First-principles data

FePt in R-3m | LDA (VWN) (remark: doubtful: it includes the strain energy of another functional's geometry) | energy relative to the CsCl-type phase: -99.60 meV per atom
NiFe in R-3m | DFT (LDA) (remark: doubtful: it includes the strain energy of another functional's geometry) | energy relative to the CsCl-type phase: -113.0 meV per atom
NiTi in R-3m | MACE-MPA-0 (machine-learned potential) | energy relative to the CsCl-type phase: 225.0 meV per atom
NbRu in R-3m | PW91 (remark: doubtful: it includes the strain energy of another functional's geometry) | energy relative to the CsCl-type phase: 219.5 meV per atom
L11 CoPt | DFT-PBE (remark: doubtful: it includes the strain energy of another functional's geometry) | energy relative to the CsCl-type phase: -123.5 meV per atom